First-principles data

We ran r2SCAN+rVV10 on C6H12BNO6 [C2221] and found that its average QTAIM atomic volume of C is 7.0 Å³, its average QTAIM atomic volume of H is 5.4 Å³, its average QTAIM atomic volume of B is 1.2 Å³, its average QTAIM atomic volume of O is 16.1 Å³ and its average QTAIM atomic volume of N is 15.3 Å³.